Crystal, Space group, Theory, Remark, Theoretical energy band gap [eV]
HoPaO₄ (holmium protactinium oxide), R-3m, HSE06, 4f levels left out, 4.93
ordered In₀.₂₅Ga₁.₇₅O₃, P-1, HSE06, -, 3.93
GaNaO₄Si, P6₃, HSE06, -, 5.86
Rb₂MgSe₂ (rubidium magnesium selenide), Ibam, r2SCAN+rVV10, -, 2.79